We ran BEEF-vdW on Ca3Zn9InGa2 [#42] and found that its density of states within about 0.4 eV of the Fermi level is 0.414 states/eV per atom.
When Ti13Ni2 [#2] is calculated with revTPSS, the density of states within about 0.4 eV of the Fermi level is 1.306 states/eV per atom.
We ran PBEsol on the Cd(In) defect in Ti5In2Bi [#139] (1 of 8 replaced) and found that its density of states within about 0.4 eV of the Fermi level is 1.023 states/eV per atom.
When WMoTe4 [Pmn21] is calculated with LDA, the density of states within about 0.4 eV of the Fermi level is 0.322 states/eV per atom.
When Y3ZrRh4 [P4/mmm] is calculated with r2SCAN+rVV10+SOC, the density of states within about 0.4 eV of the Fermi level is 0.547 states/eV per atom.
We ran LDA on WMo2Ru5 [#42] and found that its density of states within about 0.4 eV of the Fermi level is 0.845 states/eV per atom.
When SrPt2ZnIn [#119] is calculated with r2SCAN, the density of states within about 0.4 eV of the Fermi level is 0.411 states/eV per atom.
When ordered In0.875Al0.125P0.125Sb0.875 [#6] is calculated with HSE06, the density of states within about 0.4 eV of the Fermi level is 0.348 states/eV per atom.
When the B(C) defect in Hf2CN [#160] (1 of 7 replaced) is calculated with r2SCAN+D3(BJ)-ATM, the density of states within about 0.4 eV of the Fermi level is 0.310 states/eV per atom.
We ran vdW-DF-cx on Sb substituting for Ti in CaTi2O4 [Cmcm] (1 in 12) and found that its density of states within about 0.4 eV of the Fermi level is 0.393 states/eV per atom.
When Pd5S2 [#2] is calculated with PBEsol, the density of states within about 0.4 eV of the Fermi level is 0.600 states/eV per atom.
We ran optB86b-vdW on Co2VGe2 [#139] and found that its density of states within about 0.4 eV of the Fermi level is 1.077 states/eV per atom, its spin polarisation near the Fermi level is 28.58 % and its largest spin moment on one atom is 1.584 μB.
When the Al(Nb)^0 defect (site 2 of 2) in Ti3Nb2Ru6Al [#25] (supercell size: 24 atoms) is calculated with LDA, the density of states within about 0.4 eV of the Fermi level is 0.302 states/eV per atom.
We ran HSE06 on Ge substituting for Si (next to 4 Ni, 2 Rh and 4 Si) in RhNiSi2 [P4mm] (1 in 16) and found that its density of states within about 0.4 eV of the Fermi level is 0.253 states/eV per atom.
When the V(O)^0 defect in La5B2N4O2 [#2] (supercell size: 26 atoms) is calculated with OFR2, the density of states within about 0.4 eV of the Fermi level is 0.305 states/eV per atom.
We ran HISS on Pt3AgCu2Al2 [#47] and found that its density of states within about 0.4 eV of the Fermi level is 0.177 states/eV per atom.